Simulation summary

Task: estimate the PBEsol+DMFT result for FeIr2Al4 (P42/mmc).
Answer: long-time d-shell moment in the paramagnet (maximum over sites) 0.183 μB, largest unscreened (instantaneous) d-shell local moment 1.603 μB and quasiparticle mass enhancement 1.182

Task: estimate the PBEsol+DMFT result for Mn2Fe3Pt2Ni (#25) (under 3 GPa pressure) (remark: not the ground state).
Answer: long-time d-shell moment in the paramagnet (maximum over sites) 3.675 μB and largest unscreened (instantaneous) d-shell local moment 3.819 μB

Task: estimate the PBEsol+DMFT result for Fe2CoNiGe8 (#71).
Answer: long-time d-shell moment in the paramagnet (maximum over sites) 0.471 μB, largest unscreened (instantaneous) d-shell local moment 1.687 μB and quasiparticle mass enhancement 1.559

Q: What does PBEsol+DMFT give for IrCo4Ag (#156)?
A: The long-time d-shell moment in the paramagnet (maximum over sites) is 1.044 μB, the largest unscreened (instantaneous) d-shell local moment is 1.688 μB and the quasiparticle mass enhancement is 2.451.

Q: What does PBEsol+DMFT give for Co2Pt2PdNi (#99) ((001) biaxial strain, ε = -0.75%)?
A: The long-time d-shell moment in the paramagnet (maximum over sites) is 1.536 μB, the largest unscreened (instantaneous) d-shell local moment is 1.876 μB and the quasiparticle mass enhancement is 3.115.

Task: estimate the PBEsol+DMFT result for V3ZrS8 (#166) (in the Hf3ZrS8 lattice).
Answer: long-time d-shell moment in the paramagnet (maximum over sites) 1.084 μB, largest unscreened (instantaneous) d-shell local moment 1.915 μB and quasiparticle mass enhancement 2.097

Q: What does PBEsol+DMFT give for Ag2MoBr6 (#148) (under uniaxial strain of -0.5% in the [11-20] direction)?
A: The long-time d-shell moment in the paramagnet (maximum over sites) is 2.176 μB and the largest unscreened (instantaneous) d-shell local moment is 2.612 μB.

Task: estimate the PBEsol+DMFT result for VSn2S2Se4 (#12) (in the TaSn2S2Se4 lattice).
Answer: long-time d-shell moment in the paramagnet (maximum over sites) 1.265 μB, largest unscreened (instantaneous) d-shell local moment 2.054 μB and quasiparticle mass enhancement 2.092

Q: What does PBEsol+DMFT give for RuIrNi3Al5 (#99)?
A: The long-time d-shell moment in the paramagnet (maximum over sites) is 0.079 μB, the largest unscreened (instantaneous) d-shell local moment is 1.352 μB and the quasiparticle mass enhancement is 1.164.

Task: estimate the PBEsol+DMFT result for zinc blende cobalt mononitride.
Answer: long-time d-shell moment in the paramagnet (maximum over sites) 0.298 μB, largest unscreened (instantaneous) d-shell local moment 1.643 μB and quasiparticle mass enhancement 1.466

Task: estimate the PBEsol+DMFT result for VSn2TaTe7Se (Pm) (at 2 GPa).
Answer: long-time d-shell moment in the paramagnet (maximum over sites) 0.970 μB, largest unscreened (instantaneous) d-shell local moment 2.118 μB and quasiparticle mass enhancement 1.342

Q: What does PBEsol+DMFT give for SrAuNi4 (#187)?
A: The long-time d-shell moment in the paramagnet (maximum over sites) is 0.431 μB, the largest unscreened (instantaneous) d-shell local moment is 1.003 μB and the quasiparticle mass enhancement is 2.498.

Q: What does PBEsol+DMFT give for TiRe2S4Se2 (#156)?
A: The long-time d-shell moment in the paramagnet (maximum over sites) is 0.055 μB, the largest unscreened (instantaneous) d-shell local moment is 1.496 μB and the quasiparticle mass enhancement is 1.025.

Q: What does PBEsol+DMFT give for Ti2NbCu6Al3 (#123) ((001) biaxial strain, ε = -0.5%)?
A: The long-time d-shell moment in the paramagnet (maximum over sites) is 0.439 μB, the largest unscreened (instantaneous) d-shell local moment is 1.758 μB and the quasiparticle mass enhancement is 1.325.

Task: estimate the PBEsol+DMFT result for Ti2Cu3 (#129) (under +1.12% shear between [100] and [001]).
Answer: long-time d-shell moment in the paramagnet (maximum over sites) 0.364 μB, largest unscreened (instantaneous) d-shell local moment 1.697 μB and quasiparticle mass enhancement 1.381

Q: What does PBEsol+DMFT give for Ba2RhPdSn4 (Amm2) (at 1.5 GPa)?
A: The long-time d-shell moment in the paramagnet (maximum over sites) is 0.033 μB, the largest unscreened (instantaneous) d-shell local moment is 1.091 μB and the quasiparticle mass enhancement is 1.022.

Q: What does PBEsol+DMFT give for PtNi7 (#65)?
A: The long-time d-shell moment in the paramagnet (maximum over sites) is 0.324 μB, the largest unscreened (instantaneous) d-shell local moment is 1.046 μB and the quasiparticle mass enhancement is 2.120.

Task: estimate the PBEsol+DMFT result for Sb2CuCS2 (P3m1).
Answer: long-time d-shell moment in the paramagnet (maximum over sites) 0.020 μB, largest unscreened (instantaneous) d-shell local moment 0.456 μB and quasiparticle mass enhancement 1.009

Task: estimate the PBEsol+DMFT result for Cs2CrF2I4 (#139).
Answer: long-time d-shell moment in the paramagnet (maximum over sites) 3.274 μB and largest unscreened (instantaneous) d-shell local moment 3.456 μB

Q: What does PBEsol+DMFT give for Mn5B2 (#15) (uniaxially strained by +3% along [010], zero transverse strain)?
A: The long-time d-shell moment in the paramagnet (maximum over sites) is 0.998 μB, the largest unscreened (instantaneous) d-shell local moment is 2.237 μB and the quasiparticle mass enhancement is 1.955.

Task: estimate the PBEsol+DMFT result for NbHfSTe3 (P3m1).
Answer: long-time d-shell moment in the paramagnet (maximum over sites) 0.374 μB, largest unscreened (instantaneous) d-shell local moment 1.764 μB and quasiparticle mass enhancement 1.202

Task: estimate the PBEsol+DMFT result for FeRu5Si4 (#123) (remark: not the ground state).
Answer: long-time d-shell moment in the paramagnet (maximum over sites) 2.642 μB and largest unscreened (instantaneous) d-shell local moment 2.857 μB

Q: What does PBEsol+DMFT give for HfMoVS6 (#149)?
A: The long-time d-shell moment in the paramagnet (maximum over sites) is 0.968 μB, the largest unscreened (instantaneous) d-shell local moment is 1.990 μB and the quasiparticle mass enhancement is 1.655.

Task: estimate the PBEsol+DMFT result for Ti3Ir3Ge2Si (#189).
Answer: long-time d-shell moment in the paramagnet (maximum over sites) 0.195 μB, largest unscreened (instantaneous) d-shell local moment 1.610 μB and quasiparticle mass enhancement 1.153